We ran r2SCAN+rVV10 on rock salt Ga0.75Sc0.25N with In on 2.08% of the cation sites (stress-free, one quasi-random Ga35Sc12InN48 cell) and found that its effective coordination number of nitrogen is 5.9 and its average bond length of N is 2.143 Å. We ran transition-state theory on HSE06-D3(BJ)//r2SCAN+rVV10 on the reaction O-H* + SiH(NMe2)3 → O-SiH(NMe2)2* + HNMe2 (SiH(NMe2)3 = tris(dimethylamino)silane) at a full inhibitor layer of (dimethylamino)trimethylsilane (bound by SiMe3(NMe2) + H* → SiC3H9* + C2H7N; 2.8 per nm²), less one molecule per cell, on amorphous SiO2 with 4.1 OH per nm² (1.45 nm² cell, gas at 10 Pa) (remark: not checked against measurements; a higher saddle may lie on the way; an unconfirmed saddle; one patch of a glass that a learned potential made; the by-product is still bonded; the slab has a lower form; with estimated vibrations) and found that its lg(r$_{net}$ / s⁻¹) per site, competing pathways excluded, T = 150 °C is -7.5, its lg(r$_{net}$ / s⁻¹) per site, competing pathways excluded, T = 250 °C is -6.6 and its lg(r$_{net}$ / s⁻¹) per site, competing pathways excluded, T = 350 °C is -6.0. We ran r2SCAN on r2SCAN+rVV10 geometries on the reaction Zr-O + NH3 → Zr-NH2 + H-O of one molecule with one Zr-O bond in ZrO$_{2}$ with an amorphous structure (at one 2.02 Å bond picked as typical, with the attacked Zr bonded to 7 O, and the leaving O to 3 Zr at angles of 107° and 145° to the bond) (remark: the same calculation in r2SCAN+rVV10 missed its lab check on reaction energies; a learned potential made the glass; other bonds change too; the search is unsure in glasses with a metal; the attacked bond doesn't fully break) and found that its energy of reaction from the separated gas molecule and glass, negative when energetically favored is 2.05 eV. We ran r2SCAN-D4//ωB97X-D3(BJ) on the gas-phase ion-pair formation e⁻ + ZnMe(OCH2CF3) → ZnMe⁺ + OCH2CF3⁻ + e⁻ (remark: not checked against measurements) and found that its thermodynamic energy threshold E$_{thr}$ at 0 K is 8.90 eV. We ran optB88-vdW//rev-vdW-DF2 on the reaction Ru(cymene)(chd)* → Ru(chd)* + cymene* on Ru(0001) precovered with 10.1 H per nm² (1.59 nm² cell, chd: 1,3-cyclohexadiene, cymene: p-cymene) (remark: the same calculation in rev-vdW-DF2 missed its lab check on clean surfaces' barriers; the search may have missed a lower arrangement of the layer; the path may rise further; only an estimate, as no saddle converged) and found that its activation energy (E$_{a}$) relative to the adsorbed reactant state is 0.95 eV. When antipolar orthorhombic (Pbca) ZrO2 with Y on 6.25% of the cation sites and Ta on 6.25% of the cation sites (clamped to the polar phase's (001) plane at -2% biaxial strain, in its own lowest orientation, one quasi-random Zr28Y2Ta2O64 cell) is calculated with HSE06 on r2SCAN+rVV10 geometries (remark: not checked against measurements), the energy relative to the polar orthorhombic Pca2_1 film is -33.5 meV per formula unit. We ran PBEsol ΔSCF on r2SCAN+rVV10 geometries on an S atom (bonded to H and C, and to Al of the surface) of intact adsorbed EtSH on clean AlN(10$\bar{1}$0) slab (coverage 1.08 per nm²) (remark: its lab check passed, but had no case like this; at best metastable, as a reacted form is lower) and found that its S 2p3/2 core-level binding energy (CLBE, from the surface's pre-adsorption vacuum level, aligned to one measured peak) is 169.33 eV. When H interstitial in an amorphous In-Zn mixed oxide (In:Zn = 2:1 by moles of metal) (mean over samples) is calculated with HSE06 (relaxed in HSE06) (remark: a learned potential made the glass; the activation energy is too high, to judge by measurements), the percolation barrier for migration, referenced to the deepest site, charge +1 is 1.38 eV.